{"formula": "Os4FeGa5", "sg": "P4/mmm, #123", "case": "-0.8% biaxial strain in the (110) plane", "xc": "PBEsol", "strain normal to the (110) plane [%]": 0.629}
{"formula": "Zr3W2", "sg": "I4/mmm, #139", "case": "-0.8% uniaxial strain along [001]", "xc": "BLYP", "density of states within about 0.2 eV of the Fermi level [states/eV per atom]": 1.457}
{"formula": "Li8TiSnO8", "sg": "Amm2, #38", "xc": "r²SCAN", "formation energy [eV/atom]": -2.35}
{"formula": "MgTaCo4Ga2", "sg": "P4/mmm, #123", "xc": "SevenNet-0 (machine-learned potential)", "volume [Å³/atom]": 12.8}
{"formula": "InZr4TiN4", "sg": "Cm, #8", "xc": "BEEF-vdW", "density of states within about 0.2 eV of the Fermi level [states/eV per atom]": 0.433}
{"formula": "LuAlH4F2", "sg": "I4/mmm, #139", "xc": "TASK", "computed smallest direct gap [eV]": 5.604}
{"formula": "D019 Ti3Sn", "sg": "P63/mmc, #194", "xc": "v2-sregTM", "computed band gap [eV]": 0.00}
{"formula": "Y5Cu4Al", "sg": "P4/mmm, #123", "case": "on the lattice of Sc5Cu4Al", "xc": "PBEsol", "density of states within about 0.2 eV of the Fermi level [states/eV per atom]": 0.540, "shear modulus (Hill average) [GPa]": 51.40, "Young's modulus (Hill average) [GPa]": 138.5, "elastic constant C11 [GPa]": 189.9, "elastic constant C12 [GPa]": 127.1, "elastic constant C13 [GPa]": 134.5}